TaV2Re3 (P4/mmm), no spin
functional: r2SCAN
density: 15.92 g/cm³
cohesive energy: 7.08 eV per atom
density of states at the Fermi energy: 0.35 per eV per atom

CePt2Si2 (P4/nmm)
functional: r2SCAN
density: 10.92 g/cm³
energy above the lowest-energy combination of other phases: -92 meV per atom
cohesive energy: 6.11 eV per atom
density of states at the Fermi energy: 0.59 per eV per atom

MnCuAsS (Cmcm, #63)
functional: r2SCAN
density: 5.04 g/cm³
cohesive energy: 3.61 eV per atom
density of states at the Fermi energy: 0.228 per eV per atom

cesium rubidium nickel fluoride Cs₄Rb₃Ni₂F₁₁ (I4mm, #107)
functional: r2SCAN+U
density: 4.65 g/cm³
energy above the lowest-energy combination of other phases: 4 meV per atom

titanium manganese arsenide TiMnAs₂ (P3̄m1, #164)
functional: r2SCAN
density: 6.02 g/cm³
energy above the lowest-energy combination of other phases: -25 meV per atom
cohesive energy: 4.19 eV per atom
density of states at the Fermi energy: 0.43 per eV per atom

TlCdI₂Cl (Cmcm, #63), NSP calculation
functional: r2SCAN
density: 5.90 g/cm³
cohesive energy: 2.31 eV per atom

thallium iridium selenide TlIrSe₂ (R3̄m, #166)
functional: r2SCAN
density: 9.93 g/cm³
energy above the lowest-energy combination of other phases: 63 meV per atom
cohesive energy: 3.92 eV per atom
density of states at the Fermi energy: 0.17 per eV per atom

protactinium ruthenium antimonide Pa₂RuSb₄ (P4̄m2, #115)
functional: PBE
density: 9.82 g/cm³
energy above the lowest-energy combination of other phases: 36 meV per atom
cohesive energy: 4.98 eV per atom
density of states at the Fermi energy: 0.80 per eV per atom

manganese titanium oxide Mn₃TiO₆ (R3, #146)
functional: r2SCAN+U
density: 5.00 g/cm³
energy above the lowest-energy combination of other phases: 88 meV per atom

calcium magnesium carbide CaMgC (P4/nmm, #129)
functional: r2SCAN
density: 2.71 g/cm³
energy above the lowest-energy combination of other phases: 394 meV per atom
cohesive energy: 3.61 eV per atom

Er-Pt-Sn compound ErPtSn (P6̄2m, #189)
functional: PBE
density: 12.33 g/cm³
energy above the lowest-energy combination of other phases: -123 meV per atom
density of states at the Fermi energy: 0.33 per eV per atom

NiCo(TeO₃)₂ (P3, #143)
functional: r2SCAN+U
density: 5.40 g/cm³

sodium iron oxide Na₂FeO₃ (C2/c, #15)
functional: r2SCAN
density: 3.28 g/cm³
energy above the lowest-energy combination of other phases: 12 meV per atom
cohesive energy: 4.22 eV per atom

Be3Sc2O3(BO3)2 (P3)
functional: r2SCAN
density: 3.20 g/cm³
energy above the lowest-energy combination of other phases: 128 meV per atom
cohesive energy: 6.62 eV per atom

Pb₃SiO₅ (P1̄, #2)
functional: PBE
density: 6.97 g/cm³
cohesive energy: 4.85 eV per atom

BaSr2Cl6 (I4/mmm)
functional: r2SCAN
density: 3.23 g/cm³
energy above the lowest-energy combination of other phases: 7 meV per atom
cohesive energy: 4.37 eV per atom

cubic lanthanum cobalt oxide (Pm3̄m, #221)
functional: r2SCAN+U
density: 7.48 g/cm³
observed: LaCoO3 (perovskite, R-3c): density = 7.3 g/cm³ (from unit-cell volume)

Ba3YBi2 (P4/mmm), no spin
functional: r2SCAN
density: 6.16 g/cm³
cohesive energy: 3.38 eV per atom
density of states at the Fermi energy: 0.957 per eV per atom

manganese niobium sulfide MnNb₄S₈ (P6₃/mmc, #194)
functional: r2SCAN
density: 4.65 g/cm³
energy above the lowest-energy combination of other phases: -10 meV per atom
cohesive energy: 5.35 eV per atom
density of states at the Fermi energy: 0.39 per eV per atom
observed: Mn0.25NbS2 (alloy, hexagonal, P63/mmc): density = 4.65 g/cm³

barium yttrium indium selenide Ba₂YInSe₅ (Cmc2₁, #36)
functional: r2SCAN
density: 5.30 g/cm³
energy above the lowest-energy combination of other phases: -4 meV per atom
cohesive energy: 4.51 eV per atom

LiBiO2 (Cc)
functional: r2SCAN+rVV10
density: 7.17 g/cm³
cohesive energy: 4.05 eV per atom

Sr5TeS4 (R-3m)
functional: r2SCAN
density: 3.92 g/cm³
cohesive energy: 4.66 eV per atom

ZrAsTe (Immm, #71)
functional: r2SCAN
density: 7.06 g/cm³
energy above the lowest-energy combination of other phases: 11 meV per atom
cohesive energy: 4.61 eV per atom
density of states at the Fermi energy: 0.10 per eV per atom

K₂PdBr₃F₃ (R3m, #160)
functional: r2SCAN+rVV10
density: 3.66 g/cm³
cohesive energy: 3.14 eV per atom

Sc-Zr-Fe compound Sc₆Zr₂Fe (I4/mmm, #139)
functional: PBEsol
density: 4.40 g/cm³
density of states at the Fermi energy: 1.23 per eV per atom

thortveitite-type cobalt(II) pyrophosphate
functional: r2SCAN+U
density: 4.07 g/cm³

protactinium zirconium sulfide Pa₃ZrS₄ (R3̄m, #166)
functional: r2SCAN
density: 9.44 g/cm³
cohesive energy: 6.29 eV per atom
density of states at the Fermi energy: 1.216 per eV per atom

Au-In-Al compound Au₈In₄Al₇ (Pm, #6)
functional: r2SCAN
density: 9.39 g/cm³
energy above the lowest-energy combination of other phases: 62 meV per atom
cohesive energy: 3.60 eV per atom
density of states at the Fermi energy: 0.38 per eV per atom

RbCr₂OSe₂ (P4/mmm, #123)
functional: r2SCAN+rVV10
density: 5.04 g/cm³
energy above the lowest-energy combination of other phases: 24 meV per atom
cohesive energy: 4.17 eV per atom
density of states at the Fermi energy: 0.43 per eV per atom

cerium palladium phosphide CePdP (P6₃/mmc, #194)
functional: r2SCAN
density: 7.49 g/cm³
cohesive energy: 5.20 eV per atom
density of states at the Fermi energy: 0.28 per eV per atom

silver difluoride (I4₁/a, #88)
functional: r2SCAN
density: 3.84 g/cm³
energy above the lowest-energy combination of other phases: 99 meV per atom
cohesive energy: 2.77 eV per atom
observed: AgF2 (Pbca): density = 5.942 g/cm³ (293 K)

Li6Ge2C6Te5 (R-3m)
functional: r2SCAN+rVV10
density: 4.18 g/cm³
energy above the lowest-energy combination of other phases: 82 meV per atom
cohesive energy: 4.52 eV per atom
density of states at the Fermi energy: 0.10 per eV per atom